Simulation summary

With r²SCAN+rVV10, we obtain for the (10-14) surface plane of LiCaMg3N3 (R3m, #160) (remark: may be polar) a surface energy of 1.18 J/m². Calculations on Ba2Cu3O6 (P4212) with hybrid DFT (HSE06) yield a calculated band gap of 1.81 eV. With DFT (r2SCAN), we obtain for the (331) surface of Co2HfAl (Fm-3m) a surface energy of 2.62 J/m². Calculations on KMn2N2 (I4/mmm, #139) with DFT (r2SCAN) yield a mean surface energy of the equilibrium shape of 0.51 J/m², a flatness of the equilibrium shape of 1.94, an elongation of the equilibrium shape of 1 and a formation energy of a 5 nm particle of -0.368 eV per atom. Calculations on the (101) surface of Ba2P2S6 (P21/c) with r²SCAN+rVV10 yield a surface energy of 0.40 J/m². With rev-vdW-DF2, we obtain for ZnSb2F8 (C2/m) a volume of 14.7 Å³ per atom. Calculations on Ba2AuO3 (Immm) with r²SCAN+rVV10 yield a shear modulus of 39 GPa and a Young's modulus of 103 GPa. With DFT (r2SCAN), we obtain for Pd5Al4Sn2 (P-3m1, #164) a shear modulus of 39 GPa and a Young's modulus of 106 GPa. Calculations on Y3CuO6 (P-1, #2) with r²SCAN+U yield a bulk modulus of 151 GPa. Calculations on Ti3Se4Br2 (C2/m, #12) with DFT-PBEsol yield a bulk modulus of 28 GPa. With DFT (r2SCAN), we obtain for Zn2BeS3 (Cmc2_1, #36) a volume of 17.8 Å³ per atom. Calculations on CaMg2Te3 (Pnnm, #58) with r²SCAN+rVV10 yield a density of 3.98 g/cm³, an energy above competing phases of 70 meV/atom and a cohesive energy of 3.47 eV/atom.